Simulation summary

[PBEsol on HSE06 geometries] anatase titanium(IV) oxide, copper dopant on a titanium site (CuTi), charge 0, spin 3/2, about C2v symmetry (remark: a lower, rearranged state exists): total net spin on copper atoms = 0.93 electrons, total net spin on oxygen atoms = 2.05 electrons, total net spin on titanium atoms = 0.03 electrons
[r²SCAN on HSE06 geometries] α-quartz silicon(IV) oxide, copper dopant on a silicon site (CuSi), charge -1, spin 1, about C2 symmetry: total net spin on copper atoms = 1.08 electrons, total net spin on oxygen atoms = 0.89 electrons, total net spin on silicon atoms = 0.03 electrons
[r²SCAN on HSE06 geometries] monoclinic hafnium zirconate (Pc), copper dopant on a hafnium site (CuHf), polar orthorhombic phase, Hf and Zr in alternate (001) planes, charge -2, spin 1/2, about C1 symmetry: total net spin on copper atoms = 0.69 electrons, total net spin on hafnium atoms = 0.01 electrons, total net spin on oxygen atoms = 0.30 electrons, total net spin on zirconium atoms = 0.00 electrons
[HSE06] bixbyite In2O3 (Ia-3), Cu on In's site, charge +1, spin 3/2, on the In site with 6 O at a mean 2.18 Å, about C1 symmetry (remark: the ground state is unsure): total net spin on copper atoms = 1.03 electrons, total net spin on indium atoms = -0.03 electrons, total net spin on oxygen atoms = 2.01 electrons
[PBEsol on HSE06 geometries] wurtzite ZnO (P63mc), Cu on Zn's site next to F on O's site, charge +1, spin 1/2, about Cs symmetry: total net spin on copper atoms = 0.55 electrons, total net spin on fluorine atoms = 0.00 electrons, total net spin on oxygen atoms = 0.40 electrons, total net spin on zinc atoms = 0.05 electrons